Simulation summary

Q: What does EAM (force field) give for ZrTi2Pd (#123) (remark: doubtful: it relaxed to a cell whose proportions differ from the given one's by over 8%)?
A: The lowest optical phonon at the zone centre (negative if imaginary) is 129.7 cm⁻¹.

Q: What does DFT (r2SCAN) give for Lu2Te3 (P21/m)?
A: The lowest optical phonon at the zone centre (negative if imaginary) is 38.54 cm⁻¹.

Q: What does MACE-MPA-0 (machine-learned potential) give for BaSrLaRuO6 (#146) (+3% uniaxial deformation along [11-20]) (remark: not the ground state)?
A: The lowest optical phonon at the zone centre (negative if imaginary) is 64.03 cm⁻¹.

Q: What does DFT (PBEsol) give for Mg2BeS3 (#9) (+3% shear, axes [010] and [001])?
A: The lowest optical phonon at the zone centre (negative if imaginary) is 91.14 cm⁻¹, the mean electronic relative permittivity is 4.603 and the long-wavelength refractive index (mean over directions) is 2.146.

Q: What does DFT (PBEsol) give for NbTa2Mo5 (#139)?
A: The lowest optical phonon at the zone centre (negative if imaginary) is 144.8 cm⁻¹, the resistivity from phonons at 300 K (in the basal plane) is 4.385 μΩ cm, the resistivity from phonons at 300 K (along c) is 4.358 μΩ cm, the electron-phonon coupling constant λ is 0.250 and the electrons' mean free path at 300 K is 18.35 nm.

Q: What does DFT-LDA give for AgAlSnTe4 (#82)?
A: The lowest optical phonon at the zone centre (negative if imaginary) is 46.69 cm⁻¹.

Q: What does DFT (PBEsol) give for YCuP (#187)?
A: The lowest optical phonon at the zone centre (negative if imaginary) is 144.7 cm⁻¹, the resistivity from phonons at 300 K (in the basal plane) is 25.52 μΩ cm, the resistivity from phonons at 300 K (along c) is 34.63 μΩ cm, the electron-phonon coupling constant λ is 0.381 and the electrons' mean free path at 300 K is 5.372 nm.

Task: estimate the MEAM (force field) result for Fe4Al3 (#139) (+1.5% uniaxial deformation along [001]).
Answer: lowest optical phonon at the zone centre (negative if imaginary) 100.4 cm⁻¹

Q: What does DFT (r2SCAN) give for CdZn3Se2Te2 (#156)?
A: The lowest optical phonon at the zone centre (negative if imaginary) is 28.42 cm⁻¹, the mean lattice thermal conductivity at 300 K is 4.610 W/(m K), the lattice thermal conductivity across the c axis at 300 K is 5.130 W/(m K), the lattice thermal conductivity along the c axis at 300 K is 3.569 W/(m K) and the mean lattice thermal conductivity at 300 K with a single isotope of each element is 4.737 W/(m K).

Q: What does hybrid DFT (HSE06) give for ZrAgCu4 (#216)?
A: The lowest optical phonon at the zone centre (negative if imaginary) is 107.7 cm⁻¹.

Q: What does PET-MAD-S 1.6 (machine-learned potential) give for NaBaHgBi (#216)?
A: The lowest optical phonon at the zone centre (negative if imaginary) is 40.45 cm⁻¹.

Q: What does DFT (r2SCAN) give for AgCuTl2S4 (#121)?
A: The lowest optical phonon at the zone centre (negative if imaginary) is 40.77 cm⁻¹.

Task: estimate the PET-MAD-S 1.6 (machine-learned potential) result for GeC (#44).
Answer: lowest optical phonon at the zone centre (negative if imaginary) 173.8 cm⁻¹

Q: What does PBEsol+D3(BJ)-ATM give for ordered K2Te0.5Se0.5 (#123)?
A: The lowest optical phonon at the zone centre (negative if imaginary) is 65.08 cm⁻¹, the mean electronic relative permittivity is 3.484, the long-wavelength refractive index (mean over directions) is 1.867 and the birefringence (extraordinary less ordinary index) is 0.003.

Task: estimate the GFN1-xTB (tight binding) result for InGa3P3As (#160) (-0.5% (0001) biaxial strain).
Answer: lowest optical phonon at the zone centre (negative if imaginary) 33.93 cm⁻¹

Q: What does WC give for TaAu (#67) (at p = 20 GPa)?
A: The lowest optical phonon at the zone centre (negative if imaginary) is 66.96 cm⁻¹.

Task: estimate the EAM (force field) result for PtPd2 (#164).
Answer: lowest optical phonon at the zone centre (negative if imaginary) 71.58 cm⁻¹

Task: estimate the vdW-DF2 result for In3Al2AsSb4 (#160) (+2% (10-10) biaxial strain).
Answer: lowest optical phonon at the zone centre (negative if imaginary) 24.64 cm⁻¹

Task: estimate the hybrid DFT (HSE06) result for KHBr2 (#166) (-1.2% uniaxial deformation along [1-100]).
Answer: lowest optical phonon at the zone centre (negative if imaginary) 51.39 cm⁻¹

Q: What does DFT (PBEsol) give for Ba2LaTaSe6 (R-3)?
A: The lowest optical phonon at the zone centre (negative if imaginary) is 25.41 cm⁻¹.

Task: estimate the DFT (PBEsol) result for CaMnSi2O6 (#148).
Answer: lowest optical phonon at the zone centre (negative if imaginary) 110.4 cm⁻¹

Task: estimate the DFT (r2SCAN) result for AuFeO2 (#166).
Answer: lowest optical phonon at the zone centre (negative if imaginary) 105.8 cm⁻¹

Task: estimate the r²SCAN+D3(BJ)-ATM result for Al4SiC4 (#186) (+2.25% uniaxial deformation along [11-20]).
Answer: lowest optical phonon at the zone centre (negative if imaginary) 84.87 cm⁻¹, mean electronic relative permittivity 7.162 and long-wavelength refractive index (mean over directions) 2.676

Q: What does PET-OMat-S (machine-learned potential) give for Ba2LaSbO6 (#225)?
A: The lowest optical phonon at the zone centre (negative if imaginary) is -97.82 cm⁻¹.

Q: What does DFT (PBEsol) give for B2AsSb (#160) (with the lattice vectors of B2PSb)?
A: The lowest optical phonon at the zone centre (negative if imaginary) is 79.05 cm⁻¹.

Q: What does DFT (PBEsol) give for Mg4MnSe2Te3 (#44) (remark: not the ground state)?
A: The lowest optical phonon at the zone centre (negative if imaginary) is 34.99 cm⁻¹.

Task: estimate the PET-OMat-S (machine-learned potential) result for La2AgAuIn2Ga4 (#5) (-0.8% (001) biaxial strain).
Answer: lowest optical phonon at the zone centre (negative if imaginary) 37.99 cm⁻¹

Q: What does MACE-MPA-0 (machine-learned potential) give for V3Cr (Immm)?
A: The lowest optical phonon at the zone centre (negative if imaginary) is 213.5 cm⁻¹.

Task: estimate the DFT (PBEsol) result for β-PtO2 (Pnnm).
Answer: lowest optical phonon at the zone centre (negative if imaginary) 178.4 cm⁻¹

Task: estimate the DFT (r2SCAN) result for InTe (#225) (-1.2% (111) biaxial strain).
Answer: lowest optical phonon at the zone centre (negative if imaginary) 83.20 cm⁻¹

Task: estimate the DFT (PBEsol) result for HfTa (#227) (with the lattice vectors of HfW).
Answer: lowest optical phonon at the zone centre (negative if imaginary) 77.08 cm⁻¹

Task: estimate the GFN1-xTB (tight binding) result for Rh7Ga (#225).
Answer: lowest optical phonon at the zone centre (negative if imaginary) 110.7 cm⁻¹